DFT results

At the ωB97X-D3(BJ) level, the gas-phase protolysis Al(CH3CH(CH3)O)(CH3)2 + N2H4 → Al(CH3CH(CH3)O)(NH2NH)(CH3) + CH4 shows a r(Al–C) of the reacting bond in the first reactant of 1.95 angstrom, a Mayer bond order of the reacting Al-C bond in the first reactant of 1.08, a Hirshfeld stockholder charge of the first reactant's aluminum atom of 0.61 e, a reacting H-N bond distance in reactant 2 of 1.02 angstrom and a Mayer bond order of the second reactant's reacting hydrogen–nitrogen bond of 0.99.
According to ωB97X-D3(BJ), the gas-phase insertion Al(CH3CH(CH3)O)(CH3)2 + SiHCl → Al(CH3CH(CH3)O)(SiHClCH3)(CH3) has a r(Al–C) of the reacting bond in the first reactant of 1.95 angstrom, a Mayer bond order of the reacting Al-C bond in the first reactant of 1.08 and a Hirshfeld stockholder charge of the first reactant's aluminum atom of 0.61 e.
According to ωB97X-D3(BJ), the transition state of the gas-phase protolysis Al(C2H5)2I + HI → Al(C2H5)I2 + C2H6 (singlet path) has a d(Al–C) of the breaking bond of 2.02 angstrom, a Mayer bond order (MBO) of the Al–C bond being broken of 0.87, a d(H–I) of the breaking bond of 1.74 angstrom, a Mayer bond order (MBO) of the H–I bond being broken of 0.68, an Al-I distance (forming bond) of 2.82 angstrom and an Al–I Mayer bond order (forming bond) of 0.45.
According to ωB97X-D3(BJ), the reactant complex of the gas-phase ligand exchange Al(CH3)2Cl + Si(CH3)3(N(CH3)2) → Al(N(CH3)2)(CH3)Cl + Si(CH3)4 (S = 0) has an Al–C distance (bond broken in the reaction) of 1.96 angstrom, a Mayer bond order of the Al–C bond broken in the reaction of 1.10, a Si–N distance (bond broken in the reaction) of 1.83 angstrom, a Mayer bond order of the Si–N bond broken in the reaction of 0.82, an Al–N distance (bond formed in the reaction) of 2.04 angstrom and a Mayer bond order of the new Al–N bond made by the reaction of 0.49.
At the ωB97X-D3(BJ) level, the transition state of the gas-phase ligand exchange PtH(MeCp)(CH3)2 + AlH3 → PtH2(MeCp)(CH3) + AlH2(CH3) (2-step reaction in the singlet state, step 1) shows an Al–C distance (bond formed in the reaction) of 2.38 angstrom and a Mayer bond order of the new Al–C bond made by the reaction of 0.32.
At the ωB97X-D3(BJ) level, the product complex of the gas-phase ligand exchange SnH2(CH3)2 + AlH3 → SnH3(CH3) + AlH2(CH3) (singlet) shows an Al–C distance (bond formed in the reaction) of 1.96 angstrom and a Mayer bond order of the new Al–C bond made by the reaction of 1.07.